compound  space group  system  theory  remark  result
D019 Fe3Ga  P63/mmc  -  DFT (PBEsol)  doubtful  density of states N(E) averaged over approximately E_F ± 0.2 eV 0.759 states/eV per atom; DOS spin polarization near E_F 8.77 %
hexagonal AgCu3Au3In  No. 187  at 9 gigapascals  optPBE-vdW  -  density of states N(E) averaged over approximately E_F ± 0.2 eV 0.224 states/eV per atom
monoclinic Y2NiZn  No. 11  -0.8% strain applied along the [001] axis  DFT (r2SCAN)  -  density of states N(E) averaged over approximately E_F ± 0.2 eV 0.819 states/eV per atom; strain energy 0.111 meV per atom; axial stress under uniaxial loading (tensile positive) -0.220 GPa
orthorhombic Nb2Ru3IrCo2  No. 25  -  BEEF-vdW  -  density of states N(E) averaged over approximately E_F ± 0.2 eV 1.052 states/eV per atom